Calculated properties

At the r2SCAN+U level, TcMnO3 (space group R32, no. 155) shows a density ρ of 5.93 g/cc and a decomposition energy ΔE_d (compound minus competing phases) of 28 meV per atom.

According to r2SCAN meta-GGA, vacancy-ordered double perovskite cesium platinum iodide has a density ρ of 5.25 g/cc, a decomposition energy ΔE_d (compound minus competing phases) of -77 meV per atom and an atomization energy per atom of 2.59 eV per atom.

At the r2SCAN meta-GGA level, IrCaSrH5 (space group P4/nmm, no. 129) shows a density ρ of 5.26 g/cc, a decomposition energy ΔE_d (compound minus competing phases) of 8 meV per atom and an atomization energy per atom of 3.54 eV per atom.

According to r2SCAN+D4, SBr2 (space group P21) has a density ρ of 3.47 g/cc and a decomposition energy ΔE_d (compound minus competing phases) of 110 meV per atom.

According to r2SCAN meta-GGA, MnSO4F (space group C2/c, no. 15) has a density ρ of 3.27 g/cc, a decomposition energy ΔE_d (compound minus competing phases) of -8 meV per atom and an atomization energy per atom of 4.48 eV per atom.

At the r2SCAN+rVV10 level, Co2Ba4S4I5 (space group I4/m, no. 87) shows a density ρ of 4.94 g/cc, a decomposition energy ΔE_d (compound minus competing phases) of -2 meV per atom and an atomization energy per atom of 4.27 eV per atom.

According to DFT (PBE), FeB (space group Pm-3m) has a density ρ of 7.22 g/cc, a decomposition energy ΔE_d (compound minus competing phases) of 284 meV per atom, an atomization energy per atom of 5.68 eV per atom and a total density of states (TDOS) at E_F of 0.86 per eV per atom. Experiment gives FeB (orthorhombic, Pnma) a density of 6.73 g/cm³ (theoretical density).

At the r2SCAN meta-GGA level, NiCuF4 (space group P21/c, no. 14) shows a density ρ of 4.93 g/cc, a decomposition energy ΔE_d (compound minus competing phases) of 4 meV per atom and an atomization energy per atom of 4.05 eV per atom.

According to r2SCAN+U, CrBa2O4 (space group Cmce, no. 64) has a density ρ of 6.26 g/cc and a decomposition energy ΔE_d (compound minus competing phases) of 66 meV per atom.

According to r2SCAN meta-GGA, ThIr2Ge2 (space group I4/mmm) has a density ρ of 13.91 g/cc, a decomposition energy ΔE_d (compound minus competing phases) of 81 meV per atom, an atomization energy per atom of 6.39 eV per atom and a total density of states (TDOS) at E_F of 0.39 per eV per atom.

According to r2SCAN+rVV10, NbSe2I2 (space group C2/m, no. 12) has a density ρ of 5.54 g/cc, a decomposition energy ΔE_d (compound minus competing phases) of -27 meV per atom and an atomization energy per atom of 3.69 eV per atom.

At the r2SCAN meta-GGA level, Hf3P (space group I-4) shows a density ρ of 12.40 g/cc, a decomposition energy ΔE_d (compound minus competing phases) of 13 meV per atom, an atomization energy per atom of 6.47 eV per atom and a total density of states (TDOS) at E_F of 0.47 per eV per atom.

According to DFT (PBE), B20 rhodium silicide (space group P213, no. 198) has a density ρ of 8.28 g/cc, an atomization energy per atom of 5.93 eV per atom and a total density of states (TDOS) at E_F of 0.13 per eV per atom. When it is measured, the density is 8.5 g/cm³ (B20, X-ray density).

At the r2SCAN+rVV10 level, VCrO3 (space group P1, no. 1) shows a density ρ of 5.15 g/cc.

According to r2SCAN+rVV10, Hf2PoBr6 (space group C2/m, no. 12) has a density ρ of 5.98 g/cc, a decomposition energy ΔE_d (compound minus competing phases) of 31 meV per atom and an atomization energy per atom of 4.13 eV per atom.

According to r2SCAN meta-GGA, WIr2B3 (space group P-6m2) (no spin) has a density ρ of 15.31 g/cc, an atomization energy per atom of 6.94 eV per atom and a total density of states (TDOS) at E_F of 0.55 per eV per atom.

At the r2SCAN+U level, TiRuO4 (space group I41/a) shows a density ρ of 5.58 g/cc and a decomposition energy ΔE_d (compound minus competing phases) of 42 meV per atom.

According to r2SCAN+rVV10, FeCs3O3 (space group P63/m, no. 176) has a density ρ of 4.56 g/cc and an atomization energy per atom of 3.75 eV per atom.

At the r2SCAN meta-GGA level, CrFeBe4 (space group F-43m) (no spin) shows a density ρ of 4.76 g/cc, an atomization energy per atom of 3.95 eV per atom and a total density of states (TDOS) at E_F of 0.72 per eV per atom.

According to r2SCAN meta-GGA, W16O43Cl10 (space group P2, no. 3) has a density ρ of 4.46 g/cc, a decomposition energy ΔE_d (compound minus competing phases) of 29 meV per atom and an atomization energy per atom of 5.90 eV per atom.

According to r2SCAN+U, TcVSr2O6 (space group Cmmm, no. 65) has a density ρ of 5.86 g/cc and a decomposition energy ΔE_d (compound minus competing phases) of 15 meV per atom.

According to r2SCAN meta-GGA, AuBa2 (space group Fm-3m, no. 225) has a density ρ of 6.28 g/cc, a decomposition energy ΔE_d (compound minus competing phases) of 38 meV per atom, an atomization energy per atom of 3.02 eV per atom and a total density of states (TDOS) at E_F of 1.20 per eV per atom.

According to r2SCAN meta-GGA, KAuTe (space group Cmcm) has a density ρ of 5.66 g/cc, a decomposition energy ΔE_d (compound minus competing phases) of 19 meV per atom and an atomization energy per atom of 2.93 eV per atom.

At the r2SCAN+rVV10 level, mercury indium sulfide (space group Fd-3m, no. 227) shows a density ρ of 5.74 g/cc, a decomposition energy ΔE_d (compound minus competing phases) of -32 meV per atom and an atomization energy per atom of 3.27 eV per atom. Measurements on it find a density of 5.79 g/cm³ (spinel).

According to r2SCAN meta-GGA, TlAgLi2 (space group F-43m, no. 216) has a density ρ of 7.45 g/cc, a decomposition energy ΔE_d (compound minus competing phases) of -1 meV per atom, an atomization energy per atom of 2.25 eV per atom and a total density of states (TDOS) at E_F of 0.31 per eV per atom.

At the r2SCAN meta-GGA level, IrLuSe3 (space group R-3, no. 148) shows a density ρ of 8.88 g/cc and an atomization energy per atom of 4.88 eV per atom.

At the r2SCAN+U level, CoK2O3 (space group P-1, no. 2) shows a density ρ of 3.01 g/cc.

At the r2SCAN+rVV10 level, LiCs2SbBr6 (space group Fm-3m, no. 225) shows a density ρ of 4.38 g/cc, a decomposition energy ΔE_d (compound minus competing phases) of 8 meV per atom and an atomization energy per atom of 2.98 eV per atom.

According to r2SCAN meta-GGA, ScAuO2 (space group R-3m, no. 166) has a density ρ of 8.24 g/cc, a decomposition energy ΔE_d (compound minus competing phases) of 18 meV per atom and an atomization energy per atom of 5.71 eV per atom.

According to DFT (PBE), Os2Ta2Ti (space group R-3m, no. 166) has a density ρ of 16.41 g/cc, an atomization energy per atom of 8.12 eV per atom and a total density of states (TDOS) at E_F of 0.34 per eV per atom.

At the r2SCAN+D4 level, PtTeSe (space group P3m1, no. 156) shows a density ρ of 9.75 g/cc, a decomposition energy ΔE_d (compound minus competing phases) of 16 meV per atom and a total density of states (TDOS) at E_F of 0.29 per eV per atom.

According to r2SCAN meta-GGA, Sc8Ru3Rh3Si2 (space group Pm-3m) has a density ρ of 6.39 g/cc, a decomposition energy ΔE_d (compound minus competing phases) of 89 meV per atom, an atomization energy per atom of 5.59 eV per atom and a total density of states (TDOS) at E_F of 0.37 per eV per atom.